First-principles data

Formula; System; Theory; Remark; Surface density of contacts between the film's K and the electrode's Nb [per nm²]; Shortest contact distance between film K and electrode Nb atoms [Å]; Mean contact distance d(K_film–Nb_electrode) [Å]; Surface density of contacts between the film's K and the electrode's Sr [per nm²]; Shortest contact distance between film K and electrode Sr atoms [Å]; Mean contact distance d(K_film–Sr_electrode) [Å]
short-circuited SrNbO3/KNbO3/SrNbO3 (001) capacitor with a tetragonal P4mm film and NbO2-terminated electrodes; 17 cation planes thick, ending in KO, cubic perovskite SrNbO3 strained to fit the film, abrupt single-domain model, polarity named as it started, at the interface that the polarization points away from; r²SCAN+rVV10; "not checked against measurements; the film lost most of its polarization as it relaxed"; 25.4; 3.47; 3.47; 6.3; 4.05; 4.05